crystal; method; remark; result; experiment
Ga0.6875Al0.3125As–GaAs heterointerface, pseudomorphic on Al0.9375Ga0.0625As(001); HSE06 + SOC; -; "CBO (GaAs − Ga0.6875Al0.3125As) -0.232 eV; VBO (Ga0.6875Al0.3125As − GaAs) -0.187 eV; calculated energy gap of Ga0.6875Al0.3125As 1.691 eV; calculated energy gap of GaAs 1.271 eV"; -
P-3m1 Sb2Te(0001) on Pm-3m TbMg(110); r2SCAN+rVV10; -; "work of separation (WoS) 1.98 J/m2; shortest nearest-neighbor distance across the interface 2.78 Å; ΔΦ (Sb2Te relative to TbMg) 0.77 eV"; -
ErSi on diamond(110); r2SCAN with HSE06 band edges; "this method failed its lab check; 4f levels left out"; "Schottky barrier height for electrons 4.10 eV; Schottky barrier height for holes 1.20 eV"; -
NiAl(110) on top of GaTe(20-1); r2SCAN+rVV10; -; "shortest nearest-neighbor distance across the interface 2.55 Å; interface dipole potential 0.69 eV"; -
TiPt8/6H-SiC(000-1); r2SCAN with HSE06 band edges; this method failed its lab check; "Schottky barrier height for electrons 0.63 eV; Schottky barrier height for holes 2.28 eV"; -
1L-SnS2/1L-HfS2; r2SCAN+rVV10; -; "areal binding energy 13.03 meV Å⁻²; separation between the two sheets 3.359 Å; interface dipole energy -0.038 eV"; -
tetragonal YSi2(103) deposited on hexagonal MoTe2(0001); r2SCAN+rVV10 with HSE06 band edges; this method failed a lab check: a barrier's change between two metals on one substrate; "Schottky barrier height for electrons 0.29 eV; Schottky barrier height for holes 0.92 eV"; -
NiAs(10-10) on top of AlGaN2(100) [wurtzite (11-20)]; r2SCAN+rVV10; -; "shortest nearest-neighbor distance across the interface 1.92 Å; interface dipole potential 1.00 eV"; -
Si0.9Hf0.1O1.45N0.36 on 4H-SiC; dielectric-dependent PBE0; a learned potential made the glass; calculated gate dielectric bandgap 7.585 eV; -
SrTiO3(110)/cubic GaN(110) heterointerface; r2SCAN+rVV10 with HSE06 band edges; -; "VBO (SrTiO3 − GaN) -1.36 eV; CBO (SrTiO3 − GaN) -1.03 eV"; the interface of GaN with SrTiO3: valence band offset = 0.1 eV (GaN's edge is the higher, MBE film, XPS), conduction band offset = 0.2 eV (GaN's edge is the higher, MBE film, XPS)
Al5C3N(0001)/BaAgSb(0001) heterointerface; r2SCAN+rVV10 with HSE06 band edges; -; "VBO (Al5C3N − BaAgSb) -2.40 eV; CBO (Al5C3N − BaAgSb) -0.45 eV"; -
ScAl3N4(010) [wurtzite (11-20)]/Bi2O2Se(112) heterointerface; r2SCAN+rVV10 with HSE06 band edges; -; VBO (ScAl3N4 − Bi2O2Se) -0.90 eV; -